Cu5AgAu2 (Pbam) was studied in r2SCAN, where its DOS at the Fermi level (SOC included) equals 0.28 per eV per atom.